Computed values

PBEsol + Boltzmann transport with a constant mean free path predicts that Ca3TlN (Pm-3m) (r2SCAN lattice parameters and atomic positions) (remark: not checked against measurements) has a Δρ_⊥/ρ_0 (orbital, averaged over three axes, Bλ = 100 T·nm) of 0.90 %, a Δρ_⊥/ρ_0 (orbital, averaged over three axes, Bλ = 1000 T·nm) of 25 %, an orbital Δρ/ρ (B ∥ I, three-axis average, Bℓ = 100 T nm) of 0.057 % and an orbital Δρ/ρ (B ∥ I, three-axis average, Bℓ = 1000 T nm) of 1.3 %.
r²SCAN + spin-orbit coupling + Boltzmann transport with a constant mean free path predicts that La2Ir3Ge5 (Ibam) (DFT-r2SCAN optimised structure, c_0 < a_0 < b_0) (remark: not checked against measurements) has a Δρ_⊥/ρ_0 (orbital, averaged over three axes, Bλ = 100 T·nm) of 4.3 %, a Δρ_⊥/ρ_0 (orbital, averaged over three axes, Bλ = 1000 T·nm) of 94 %, an orbital Δρ/ρ (B ∥ I, three-axis average, Bℓ = 100 T nm) of 1.7 % and an orbital Δρ/ρ (B ∥ I, three-axis average, Bℓ = 1000 T nm) of 26 %.
PBEsol + Boltzmann transport with a constant mean free path gives cubic Laves phase CaPt2 (r2SCAN lattice parameters and atomic positions) (remark: not checked against measurements) a Δρ_⊥/ρ_0 (orbital, averaged over three axes, Bλ = 100 T·nm) of 2.0 %, a Δρ_⊥/ρ_0 (orbital, averaged over three axes, Bλ = 1000 T·nm) of 51 %, an orbital Δρ/ρ (B ∥ I, three-axis average, Bℓ = 100 T nm) of 1.3 % and an orbital Δρ/ρ (B ∥ I, three-axis average, Bℓ = 1000 T nm) of 25 %.
r²SCAN + Boltzmann transport with a constant mean free path gives TiCu3 (Pmmn) (r2SCAN structure, axes a < c < b) (remark: not checked against measurements) a Δρ_⊥/ρ_0 (orbital, averaged over three axes, Bλ = 100 T·nm) of 1.6 %, a Δρ_⊥/ρ_0 (orbital, averaged over three axes, Bλ = 1000 T·nm) of 31 %, an orbital Δρ/ρ (B ∥ I, three-axis average, Bℓ = 100 T nm) of 0.93 % and an orbital Δρ/ρ (B ∥ I, three-axis average, Bℓ = 1000 T nm) of 14 %.
LAK + Boltzmann transport with a constant mean free path gives Y2Mo3Si4 (P2_1/c) (DFT-r2SCAN optimised structure, c_0 < a_0 < b_0) (remark: not checked against measurements) a Δρ_⊥/ρ_0 (orbital, averaged over three axes, Bλ = 100 T·nm) of 4.5 %, a Δρ_⊥/ρ_0 (orbital, averaged over three axes, Bλ = 1000 T·nm) of 110 %, an orbital Δρ/ρ (B ∥ I, three-axis average, Bℓ = 100 T nm) of 2.4 % and an orbital Δρ/ρ (B ∥ I, three-axis average, Bℓ = 1000 T nm) of 34 %.
HSE06 + Boltzmann transport with a constant mean free path predicts that TaPd2 (Immm) (r²SCAN geometry, a < b < c setting) (remark: not checked against measurements) has a Δρ_⊥/ρ_0 (orbital, averaged over three axes, Bλ = 100 T·nm) of 0.42 %, a Δρ_⊥/ρ_0 (orbital, averaged over three axes, Bλ = 1000 T·nm) of 16 %, an orbital Δρ/ρ (B ∥ I, three-axis average, Bℓ = 100 T nm) of 0.38 % and an orbital Δρ/ρ (B ∥ I, three-axis average, Bℓ = 1000 T nm) of 12 %.
r²SCAN + Boltzmann transport with a constant mean free path gives TiPdGe (P-62m) (r2SCAN lattice parameters and atomic positions) (remark: not checked against measurements) a Δρ_⊥/ρ_0 (orbital, averaged over three axes, Bλ = 100 T·nm) of 2.1 %, a Δρ_⊥/ρ_0 (orbital, averaged over three axes, Bλ = 1000 T·nm) of 79 %, an orbital Δρ/ρ (B ∥ I, three-axis average, Bℓ = 100 T nm) of 0.69 % and an orbital Δρ/ρ (B ∥ I, three-axis average, Bℓ = 1000 T nm) of 12 %.
r²SCAN + spin-orbit coupling + Boltzmann transport with a constant mean free path gives AgCuO2 (C2/m) (r2SCAN structure, axes b < c < a) (remark: not checked against measurements; its Fermi surface is small, so slight doping could change this greatly; it has a gap, or nearly one, in some functional, so may be no metal; the lattice has imaginary phonons at 295 K in one or more functionals) a Δρ_⊥/ρ_0 (orbital, averaged over three axes, Bλ = 100 T·nm) of 2.1 %, a Δρ_⊥/ρ_0 (orbital, averaged over three axes, Bλ = 1000 T·nm) of 100 %, an orbital Δρ/ρ (B ∥ I, three-axis average, Bℓ = 100 T nm) of 0.60 % and an orbital Δρ/ρ (B ∥ I, three-axis average, Bℓ = 1000 T nm) of 17 %.